{"compound": "In6ZnGeN8", "space_group": "P-42m", "system": "on the lattice of Sc6ZnGeN8", "method": "DFT-PBEsol", "theoretical band gap [eV]": 0.0}
{"compound": "LaIr3Pt2", "space_group": "P6/mmm", "method": "MACE-MPA-0 (machine-learned potential)", "lowest Γ-point phonon frequency excluding acoustic modes (imaginary reported as negative) [1/cm]": 59.77}
{"compound": "zinc aluminate spinel", "space_group": "Fd-3m", "system": "[110] axis strained uniaxially by -0.75%", "method": "rigid-ion Morse (force field)", "lowest Γ-point phonon frequency excluding acoustic modes (imaginary reported as negative) [1/cm]": 191.8}
{"compound": "Al6PAs5", "space_group": "C222", "method": "HLE17", "conduction-band effective mass [m0]": 0.37}
{"compound": "CaYAu2Ge2", "space_group": "P-3m1", "method": "HSEsol", "C33 [GPa]": 76.68, "C44 [GPa]": 41.74, "ν (Hill average)": 0.262, "polycrystalline P-wave velocity [km s⁻¹]": 3.955, "transverse acoustic velocity vT in polycrystalline form [km s⁻¹]": 2.248, "Debye characteristic temperature from elastic data [K]": 269.6}
{"compound": "Ta3Tl", "space_group": "P4/mmm", "system": "at 3 GPa", "method": "PET-OMat-S (machine-learned potential)", "remark": "without LO-TO splitting", "top zone-centre optical mode [1/cm]": 185}
{"compound": "LiYPtSi", "space_group": "F-43m", "method": "DFT-r2SCAN", "mh* (harmonic average over directions) [m0]": 0.255}
{"compound": "TiPtRhZn", "space_group": "I-4m2", "method": "r²SCAN+rVV10", "remark": "doubtful: it includes the strain energy of another functional's geometry", "formation energy from the elements [eV per atom]": -0.9}